Simulation summary

TiGeTe6 in C2/m, F on Te's site, site 4i at 0.35 0 0.98, in the growth that favours it most
functional: r2SCAN+rVV10 with HSE06 band edges
remark: further charges may be stable
formation energy with Fermi level at valence band top (charge +1): 1.61 eV
formation energy with Fermi level at valence band top (charge 0): 2.05 eV
formation energy with Fermi level at valence band top (charge -1): 2.19 eV

rutile SnO2 in P42/mnm, Al on Sn's site next to Sb on Sn's site
functional: HSE06 hybrid DFT
transition level above valence band (+1/0): 0.45 eV
transition level below conduction band (+1/0): 2.40 eV

CsPrS2 in R-3m, Cs on Pr's site
functional: HSE06 hybrid DFT
remark: further charges may be stable; 4f levels left out
transition level above valence band (-1/-2): 0.71 eV
transition level below conduction band (-1/-2): 2.30 eV

cubic Na$_3$SbO$_3$ in #217, point defect Sb$_\text{Na}$
functional: r2SCAN with HSE06 band edges
zero phonon line (hole capture at charge 0): 2.05 eV
relaxation energy (hole capture at charge 0): 1.02 eV
mean phonon energy (hole capture at charge 0): 34 meV
lower bound on the Huang Rhys factor (hole capture at charge 0): 30.4
classical barrier to nonradiative capture (hole capture at charge 0): 0.26 eV
emission peak if radiative (hole capture at charge 0): 1.03 eV